Calculated properties

compound & space group & case & theory & remark & ΔE$_{sub}$ [eV] \\
\hline
trigonal AlRuZr & P31m, no. 157 & Sn$_{\mathrm{Al}}$ center, 1-in-9 replacement & r2SCAN+SOC & doubtful: it includes the strain energy of another functional's geometry & 0.28 \\
monoclinic LiMoO$_4$Rb & Cc, no. 9 & Zn$_{\mathrm{Li}}$ center, 1-in-4 replacement & DFT (PBEsol) & - & 3.41 \\